First-principles data

Within DFT-r2SCAN, Li₆CuB₄O₁₀ in P1̄ (T = 300 K) is found to have a median free path ℓ of the phonons that carry heat of 16 nm, a median group velocity of heat-carrying phonons of 3.2 km s⁻¹ and a τ_median of heat-conducting phonons of 4.3 ps.
Within DFT-r2SCAN, gamma-MoC in P-6m2 (at 600 K) is found to have a median free path ℓ of the phonons that carry heat of 140 nm, a median group velocity of heat-carrying phonons of 4.8 km s⁻¹ and a τ_median of heat-conducting phonons of 28 ps.